Formula & Symmetry & System & Functional & Remark & Result \\
\hline
MgGaSb & #62 & - & r2SCAN & - & rms displacement u_rms of Sb along [100] at T = 298 K 0.116 Å; u_rms(Sb) along b at 298 K 0.129 Å; Sb c-axis RMS displacement at 298 K 0.144 Å \\
AgAsO3 & C2/m & holes & HSE06 + SOC & - & thermoelectric power (TEP) at 900 K with doping of 1e+18 per cubic centimetre 740 μV K⁻¹; thermoelectric power (TEP) at 900 K with doping of 1e+19 per cubic centimetre 541 μV K⁻¹; thermoelectric power (TEP) at 900 K with doping of 1e+20 per cubic centimetre 344 μV K⁻¹; thermoelectric power (TEP) at 900 K with doping of 1e+21 per cubic centimetre 154 μV K⁻¹ \\
La₃ZnAlS₇ & #173 & - & r2SCAN & - & ordinary refractive index 2.507; nc 2.416 \\
Ba₂ZnBiAs & #11 & conduction electrons & r²SCAN + SOC & The undoped crystal's own electrons and holes change the coefficient by 10 μV/K or more up to 10¹⁹ per cm³ at 600 K and up to 10²⁰ at 900 K, and the second set's often at heavier doping and lower temperature too. Those values, of which some even have their sign reversed, hang on the gap, and on giving electrons and holes the same relaxation time. r2SCAN usually makes a gap too narrow. HSE06 gives these bands a gap of 0.57 eV & thermoelectric power (TEP) at 900 K with doping of 1e+18 per cubic centimetre 68 μV K⁻¹; thermoelectric power (TEP) at 900 K with doping of 1e+19 per cubic centimetre -95 μV K⁻¹; thermoelectric power (TEP) at 900 K with doping of 1e+20 per cubic centimetre -299 μV K⁻¹; thermoelectric power (TEP) at 900 K with doping of 1e+21 per cubic centimetre -132 μV K⁻¹ \\
Cu2ZnSiSe2S2 & C2 & at 600 K & r2SCAN & - & 50% thermal conductivity accumulation frequency at 100 nm grain size 44 cm-1; 90% thermal conductivity accumulation frequency at 100 nm grain size 78 cm-1 \\
PbBiO(PO₄) & #2 & - & r2SCAN & - & strongest IR peak position 956 cm-1; integrated IR intensity (strongest peak) 1474 km/mol; summed IR intensity ΣI_IR 7397 km/mol; highest polar longitudinal optical phonon frequency 1080 cm-1 \\
Sn₄SeS₅ & #12 & - & r²SCAN+rVV10 & - & average on-site IFC (Sn) 107 N/m; average on-site IFC (Se) 78 N/m; average on-site IFC (S) 81 N/m \\
Co(HSeO3)2·2H2O & P21/c & - & r²SCAN+U+rVV10 & - & rms displacement u_rms of Co along [100] at T = 298 K 0.094 Å; u_rms(Co) along b at 298 K 0.110 Å; Co c-axis RMS displacement at 298 K 0.107 Å; rms displacement u_rms of H along [100] at T = 298 K 0.174 Å; u_rms(H) along b at 298 K 0.178 Å; H c-axis RMS displacement at 298 K 0.178 Å \\
MgHfO₃ (magnesium hafnate) & #161 & conduction electrons & r²SCAN + SOC & - & thermoelectric power (TEP) at 900 K with doping of 1e+18 per cubic centimetre -860 μV K⁻¹; thermoelectric power (TEP) at 900 K with doping of 1e+19 per cubic centimetre -661 μV K⁻¹; thermoelectric power (TEP) at 900 K with doping of 1e+20 per cubic centimetre -463 μV K⁻¹; thermoelectric power (TEP) at 900 K with doping of 1e+21 per cubic centimetre -265 μV K⁻¹ \\
TbNiGe₂ & #63 & - & r2SCAN & - & critical temperature Tc (Coulomb pseudopotential μ* = 0.10, 4f moments excluded) 1.3 K; critical temperature Tc (Coulomb pseudopotential μ* = 0.16, 4f moments excluded) 0.31 K \\
ThNF (thorium nitride fluoride) & #166 & - & r2SCAN & - & mean atomic volume 15.7 Å³/atom \\
HoSe₂ & #129 & - & r²SCAN + SOC & The undoped crystal's own electrons and holes change the coefficient by 10 μV/K or more up to 10²⁰ per cm³ at 300 K, up to 10²¹ at 600 K and up to 10²¹ at 900 K, and the second set's often at heavier doping and lower temperature too. Those values hang on the overlap, and on giving electrons and holes the same relaxation time. r2SCAN can close a real gap & S (undoped, 300 K) 0 μV K⁻¹; S (undoped, 600 K) 1 μV K⁻¹; S (undoped, 900 K) 1 μV K⁻¹ \\
Y₂Zr₂O₅Se₂ & #139 & - & r2SCAN & - & effective longitudinal optical phonon frequency 59 meV \\
Ag₂MgSiTe₄ & #121 & - & r²SCAN+rVV10 & without LO-TO splitting & highest optical phonon frequency at Γ 354 cm-1 \\
Tb2O2S & P-3m1 & holes & HSE06 & - & maximum PF/τ at room temperature 16 ×10¹⁰ W/(m K² s); maximum PF/τ at 600 K 33 ×10¹⁰ W/(m K² s); maximum PF/τ at 900 K 47 ×10¹⁰ W/(m K² s) \\
Cu2MgSiTe4 & I-42m & - & r²SCAN+rVV10 & - & average vibrational frequency of the copper atoms 125 cm-1; average vibrational frequency of the magnesium atoms 225 cm-1; average vibrational frequency of the silicon atoms 313 cm-1; average vibrational frequency of the tellurium atoms 113 cm-1 \\